{"compound": "amorphous InGaZnO4 (cooled at 270 K/ps)", "system": "O atom (bonded to 1 In, 1 Ga and 1 Zn; 2.72 Å from the defect) at interstitial H (charge +1; as a hydroxyl; nearest metals Zn at 2.5 Å, In at 2.8 Å, In at 2.8 Å, Ga at 3.0 Å and In at 3.1 Å)", "method": "LAK on r2SCAN geometries", "remark": "such values missed their lab check; a learned potential made the glass", "quadrupole coupling C_Q of ¹⁷O [MHz]": 4.46}
{"compound": "OH-terminated amorphous SiO2 (4.1 OH nm⁻²)", "system": "reaction OH* + iPrOH → OiPr* + H2O (iPrOH = isopropanol), simulation cell cross-section 1.45 nm²", "method": "ωB97M-V//r2SCAN+rVV10 with a CCSD(T) cluster correction", "remark": "r2SCAN+rVV10 missed its lab check on barriers; one patch of a glass that a learned potential made; the slab has a lower form", "transition-state energy (relative to the separated reactants) [eV]": 0.59}